DFT results

- As dangling bond (backed by one As, one Ga and one In) with Se in place of the As near the interface of Al2O3 on As-terminated In0.5Ga0.5As(001), 1.3 Å into the In0.5Ga0.5As from interface 2, the lower As-terminated (001) face of In0.5Ga0.5As against Al2O3: HISS (remark: one site in one model; one charge is only metastable; the same calculation in HSE06 missed its lab check) E(0/-1) − EV, with EV of In0.5Ga0.5As 1.00 eV, E(0/-2) − EV, with EV of In0.5Ga0.5As 0.94 eV, E(-1/-2) − EV, with EV of In0.5Ga0.5As 0.88 eV